Task: estimate the PBEsol result for gallium at the zinc position in europium zinc antimonide EuZn$_{2}$Sb$_{2}$ in P$\bar{3}$m1, trigonal (at a (0001) biaxial strain of -2% (ordered structure's axes), site fraction 1/12).
Answer: unit-cell parameter a 4.388 angstrom, lattice constant c 7.385 angstrom, mean dopant-site bond length (CN = 4) 2.698 angstrom and volume change per atom -0.099 %

Task: estimate the PBEsol result for the (110) face of intermetallic Nb$_{2}$WMo in Fm$\bar{3}$m, cubic (slab thickness = 6.8 Å).
Answer: WF 4.71 eV